DFT results

Rh (Fm3̄m), brittle cleavage along a (111) sheet of Sb solutes occupying Rh lattice sites, Γ_Sb = 4.0 nm⁻² (1 per 4 primitive 2D cells), cell charge q = 0, cleaved between atomic planes spaced by 2.19 Å by PBEsol on rescaled r2SCAN geometries (remark: not checked against measurements) → change in unrelaxed cleavage energy per Sb atom with respect to the pristine crystal -1.43 eV, maximum traction under rigid separation (estimated at the r2SCAN peak-traction opening) 30.9 GPa, relative change in peak traction compared with the pure crystal, estimated at the r2SCAN peak opening -18.2 %